First-principles data

## c-In2O3, Mg_In–Mg_In pair, charge -1, spin 1/2, on the In site with 6 O at a mean 2.18 Å and the In site with 6 O at a mean 2.19 Å, about C1 symmetry, nucleus: In with 5 O at 2.11 to 2.20 Å, 2.56 Å from the atom with the most spin
DD-PBE0 on HSE06 geometries results
remark: this charge is never the stable one; the isotropic part lacks core polarization
Fermi contact hyperfine parameter a of ¹¹⁵In: -219 MHz
axial hyperfine parameter b for indium-115 (with A∥ = a + 2b): 1.83 MHz

## InP, Vac_In–O_P pair, charge -1, spin 1/2, about Cs symmetry, nucleus: In with 4 P at 2.54 to 2.58 Å, 2.55 Å from the atom with the most spin, mean of 2 alike
HSE06 results
remark: the isotropic part lacks core polarization
Fermi contact hyperfine parameter a of ¹¹⁵In: -97.5 MHz
axial hyperfine parameter b for indium-115 (with A∥ = a + 2b): 2.78 MHz